compound  symmetry  functional  E$_{g}$^dir − E$_{g}$ (DD-r2SCANH) [eV]
rhombohedral ordered Ga$_{0.5}$Al$_{0.5}$F$_{3}$  R$\bar{3}$  DD-r²SCANH with spin-orbit coupling  0.00
CsLuW2O8  P-3m1  DD-r²SCANH with spin-orbit coupling  0.11
orthorhombic AsBeGaTe  P222$_{1}$  DD-r²SCANH with spin-orbit coupling  0.02
orthorhombic AgCs$_{2}$Te$_{4}$V  Fddd  DD-r²SCANH with spin-orbit coupling  0.26
tetragonal BaHgSe  P4/nmm  DD-r²SCANH with spin-orbit coupling  1.24
TlBO3  Pnma  DD-r²SCANH with spin-orbit coupling  0.24
Mg3Nb4O12F2  C2/c  DD-r²SCANH with spin-orbit coupling  0.00
trigonal F$_{20}$Nb$_{6}$Sr$_{3}$  P$\bar{3}$c1  DD-r²SCANH with spin-orbit coupling  0.00
orthorhombic Ca$_{2}$O$_{4}$Zr  Pbam  DD-r²SCANH with spin-orbit coupling  0.00
antiferroelectric orthorhombic lead hafnate  -  DD-r²SCANH with spin-orbit coupling  0.00
Zn2Be3Te5  P21  DD-r²SCANH with spin-orbit coupling  0.18
monoclinic AlAsSe  Pm  DD-r²SCANH with spin-orbit coupling  0.00
(CO2)(TeF6)2  C2/m  DD-r²SCANH with spin-orbit coupling  0.19
BaPbAlTaO6  F-43m  DD-r²SCANH with spin-orbit coupling  0.28
pyrochlore tungsten trioxide  -  DD-r²SCANH with spin-orbit coupling  0.33
Cu2Mg10Zn13Te24  Pm  DD-r²SCANH with spin-orbit coupling  0.00